Calculated properties

With r2SCAN+rVV10, we obtain for a surface Ir atom (bonded to 9 Ir, and to N of the adsorbate; 0.1 Å above the adsorbate-free surface's top heavy atom; one of 2 alike) beside intact adsorbed benzotriazole on clean (111) surface of iridium (θ = 0.98 nm⁻²) a shortest bond length Ir-Ir of 2.67 Å, a longest bond length Ir-Ir of 2.77 Å and a bond length Ir-N (to the adsorbate) of 2.17 Å.